Calculated properties

Si27C18O45H54 model of porous organosilicate glass (SiCOH) with two methyls for every three silicon atoms, one H2O molecule, most stable location in one simulation box, center-to-nearest-atom distance in undisturbed glass: 2.69 Å, shortest contact: H···O 1.99 Å
functional: r²SCAN on r²SCAN+rVV10 geometries
remark: not checked against measurements; the glass is a bond-switching model
energy of solution from the gas phase (negative if energetically favourable): -0.31 eV

cubic HfN [Fm-3m], H trapped at a vacancy of Hf, H coordinated by 1 N, vacancy formation energy included, H referenced to H2 gas and removed Hf to elemental Hf
functional: r2SCAN meta-GGA
remark: not checked against measurements
energy of solution ΔE_sol (ZPE not included): 2.48 eV
ZPE-corrected solution energy: 2.62 eV

hexagonal VN [P-6m2], Al_{N}, chemical potentials bounded by the elemental phases or spontaneous vacancy formation, competing compounds not considered
functional: optB86b-vdW on r²SCAN geometries
remark: not checked against measurements; a structure wasn't relaxed in its final electronic state
heat of solution of bulk aluminum at the V-rich limit: 6.70 eV
heat of solution of bulk aluminum at the N-rich limit: 9.43 eV

interstitial Cu in amorphous CaMgSi2O6, charge state 0, averaged over the lowest-energy site in each cell
functional: DD-PBE0 on r²SCAN geometries
remark: not checked against measurements; a learned potential made the glass
formation energy with μ_Cu set to the energy of an isolated Cu atom: -0.17 eV